{"formula": "ordinary bond between two As atoms in the near-interface region of Al2O3 on (001)-oriented, As-terminated In0.5Ga0.5As", "case": "1.2 Å into the In0.5Ga0.5As from interface 2, the lower As-terminated (001) face of In0.5Ga0.5As against Al2O3, total charge 0, reaction: As-As + H2 → As-H + H-As", "xc": "r²SCAN+rVV10", "remark": "one path at one site in one model; not checked against measurements", "initial-state energy, E_IS, with the lone neutral site and H2 in the gas phase as the energy zero [eV]": -0.03, "E_FS relative to neutral site + H2(g) [eV]": -0.09}
{"formula": "anion dissociation (SnF2Cl⁻ → SnF2⁻ + Cl, gas phase)", "xc": "ωB97M-V//ωB97X-D3(BJ)", "remark": "not checked against measurements", "ΔE_diss(0 K) [eV]": 4.62}
{"formula": "rocksalt MgO with 2 Mg replaced by Be in a supercell of 16 formula units", "case": "one quasi-random cell, (001) film clamped to the lattice of NbN, space group P1, pseudocubic axes a ≤ b", "xc": "r²SCAN+rVV10", "remark": "not checked against measurements", "lattice parameter along the a axis [Å]": 4.399, "lattice constant b [Å]": 4.416, "cell parameter along the c axis [Å]": 4.026, "V/Z [Å3]": 19.55, "maximum deviation of the cell angles from 90° [deg]": 0.7}
{"formula": "gaseous HfCl3", "xc": "PBE0-D3(BJ)", "Hf-Cl internuclear separation (center-ligand) [Å]": 2.307, "intrinsic atomic orbital charge on the central Hf [e]": 1.00, "net atomic charge of the central hafnium atom by Bader partitioning [e]": 1.93}
{"formula": "the reaction BH2F* → BH2* + F* on Ru(0001)", "xc": "harmonic transition-state theory on RPBE//rev-vdW-DF2", "log10 k_b (s⁻¹ per site, unit coverages) at 300 °C": 9.5, "log10 of the reactive uptake coefficient per gas-surface collision at T = 300 °C": -2.3}
{"formula": "polycrystalline fluorite NiSi2 interconnect line with a 2 nm nonconducting liner", "case": "trench twice as deep as wide, 295 K, diffuse walls, grains as long as the conductor is wide", "xc": "LAK + a Boltzmann-Landauer line model", "remark": "not checked against measurements; some of the line model's inputs missed their lab checks; the grain boundaries' resistance may not be converged", "resistance per unit length for a 10 nm wide trench [Ω/μm]": 9570, "resistance per unit length for a 15 nm wide trench [Ω/μm]": 2040, "resistance per unit length for a 20 nm wide trench [Ω/μm]": 781, "resistance per unit length for a 50 nm wide trench [Ω/μm]": 55.9}
{"formula": "dissociation of Al(CH3CH(CH2)CH3)3Br* into Al(CH3CH(CH2)CH3)2Br* and CH3CH(CH2)CH3* on Al-terminated Al3Ti(110)", "xc": "optB88-vdW//rev-vdW-DF2", "remark": "this method puts whole depositions too far uphill", "reaction energy for separately adsorbed reactants and products [eV]": -0.13}
{"formula": "Mo(110) (clean surface)", "case": "reaction C2F3O* → CF3* + CO* at a full inhibitor layer of CF3COOH (bound by CF3COOH → C2OF3* + O* + ½ H2; 3.9 per nm²), 1.54 nm² cell", "xc": "RPBE//r²SCAN+rVV10", "remark": "r2SCAN+rVV10 missed its lab check on layers' densities and losses", "kinetic barrier [eV]": 1.87}
{"formula": "beta-Ga2O3", "sg": "C2/m", "case": "Ca on Ga's site, octahedral Ga site, charge -1, no free-carrier scattering, 1e20 defects/cm³, averaged over directions", "xc": "HSE06 (partly with r²SCAN force constants) + T-matrix and Boltzmann transport", "remark": "the same calculation in r2SCAN missed its lab check on dopants that give free carriers; the defect's scattering is probably a little low", "thermal conductivity (lattice part, 200 K) [W m⁻¹ K⁻¹]": 23.5, "thermal conductivity (lattice part, 400 K) [W m⁻¹ K⁻¹]": 10.9, "thermal conductivity (lattice part, 600 K) [W m⁻¹ K⁻¹]": 7.23}
{"formula": "aqueous cleavage of the Si-O bond of Si(OH)3-OH by NH2OH (by its O)", "case": "3 further explicit waters, etchant at 1 mol/L, associative path", "xc": "ωB97M-V/SMD//B3LYP-D4", "remark": "this method missed its lab check", "Gibbs free energy of the reactant complex relative to the separated reactants at 25 °C [kJ/mol]": 22.6, "ΔG of TS1 for Si-O bond formation at 25 °C with respect to the separate reactants [kJ/mol]": 49.3, "Gibbs free energy of the first intermediate (adduct) relative to the separated reactants at 25 °C [kJ/mol]": 38.9, "Gibbs free energy of the second transition state (H transfer) relative to the separated reactants at 25 °C [kJ/mol]": 75.1, "Gibbs free energy of the second intermediate (adduct) relative to the separated reactants at 25 °C [kJ/mol]": 69.7, "product-complex free energy at 25 °C, referenced to the free reactants [kJ/mol]": 26.2}
{"formula": "gaseous CuH(vtms)⁻", "case": "doublet, anion of: hydrido(vinyltrimethylsilane)copper", "xc": "ωB97X-D3(BJ)", "distance from central Cu to ligand H [Å]": 1.558, "shortest Cu–C bond length (central atom to ligand) [Å]": 2.063, "longest center-to-ligand Cu–C distance [Å]": 2.117, "H-Cu-vtms angle [degrees]": 172}
{"formula": "ZnInGaO4", "sg": "R3m", "case": "tantalum dopant on a gallium site (Ta_{Ga}), ordered model, charge +2, no free-carrier scattering, averaged over directions", "xc": "r²SCAN + T-matrix and Boltzmann transport", "remark": "this method missed its lab check on dopants that give free carriers; the defect's scattering is probably a little low; the real, disordered material conducts heat much less well", "300 K lattice thermal conductivity at a defect density of 1E17 cm-3 [W m⁻¹ K⁻¹]": 24.8, "κ_ph (T = 300 K, n_def = 1 × 10¹⁸ cm⁻³) [W m⁻¹ K⁻¹]": 24.7, "lattice thermal conductivity at room temperature for a defect concentration of 1 × 10¹⁹ cm⁻³ [W m⁻¹ K⁻¹]": 24.1, "lattice thermal conductivity (LTC) with 1 × 10^20 defects/cm^3 at room temperature [W m⁻¹ K⁻¹]": 19.9, "κ_lat(300 K) at a defect concentration of 1×10²¹ cm⁻³ [W m⁻¹ K⁻¹]": 11.0}
{"formula": "m-HfO2", "case": "palladium dopant on a hafnium site (Pd_{Hf})", "xc": "r²SCAN with HSE06 band edges", "remark": "a charge may not be stable", "zero-phonon line for electron capture in charge state -1 [eV]": 3.12, "structural relaxation energy after a defect of charge -1 captures an electron [eV]": 1.91, "mean phonon energy E_ph for capture of an electron by the -1 charge state [meV]": 41, "classical barrier for nonradiative electron capture in the -1 charge state [eV]": 0.19, "luminescence band width at room temperature for capture of an electron by the defect with charge -1 [eV]": 0.81}
{"formula": "Si(100)-(2×1), with one H on each dimer atom", "case": "reaction Mo(MeCp)(CO)2(NO) → MoC8H7NO3* (in which the surface's Si-Si bond parts; Mo(MeCp)(CO)2(NO) = dicarbonyl(methylcyclopentadienyl)(nitrosyl)molybdenum), 1.18 nm² cell", "xc": "rev-vdW-DF2//r²SCAN+rVV10", "remark": "r2SCAN+rVV10 missed its lab check on barriers; a higher saddle may lie on the way", "surface reaction barrier starting from the adsorbed state [eV]": 2.41, "transition-state energy referenced to the reactants at infinite separation [eV]": 1.88}
{"formula": "regular Si-O bond near the interface of nitrided SiO2 on Si(001)", "case": "0.9 Å into the amorphous SiO2 from interface 1, total charge 0, reaction: among the atoms of Si-O + H2, a step that breaks H-H and forms Si-H and O-H", "xc": "r2SCAN", "remark": "one path at one site in one model; not checked against measurements", "initial-state energy, E_IS, with the lone neutral site and H2 in the gas phase as the energy zero [eV]": -0.01, "E_FS relative to neutral site + H2(g) [eV]": 2.33}
{"formula": "GaN(0001)–Al2SiO5 interface structure", "case": "model's 10 Si atoms bonded to four O in the amorphous Al2SiO5 in a stack", "xc": "PBEsol on HSE06 geometries", "remark": "atoms' shifts narrowly missed their lab check; one small model of the interface; the frozen core made Si's shifts 12% too large in test molecules", "mean initial-state Si 2p binding energy shift relative to the average in the amorphous Al2SiO5 interior [eV]": -0.02, "minimum Si 2p binding-energy shift in the initial-state approximation, referenced to the mean line inside the amorphous Al2SiO5 layer [eV]": -0.86, "upper end of the range of initial-state Si 2p binding-energy shifts from the average line inside the a-Al2SiO5 [eV]": 0.48}